With GGA-PBEsol, we obtain for AlNi2Ge3 (P-4m2) a magnetic moment of 0.00 μ_B/atom.
Calculations on Mo2GdSiC (Cmcm) with r²SCAN yield a magnetic moment of 0.00 μ_B/atom.
With vdW-DF3-opt2, we obtain for zinc perrhenate (P-3m1) a magnetic moment of 0.00 μ_B/atom.
Calculations on CdMg4Se5 (P3m1) with r2SCAN+rVV10 yield a magnetic moment of 0.00 μ_B/atom.
Calculations on aluminum antimonide (F-43m) with HSE yield a magnetic moment of 0.00 μ_B/atom.
With r2SCAN+rVV10, we obtain for YNaP4O12 (Cc) a magnetic moment of 0.00 μ_B/atom.
With r²SCAN, we obtain for cobaltic oxide (Pbcn) a magnetic moment of 0.00 μ_B/atom.
Calculations on Nb2As4O11 (P-1) with r²SCAN yield a magnetic moment of 0.00 μ_B/atom.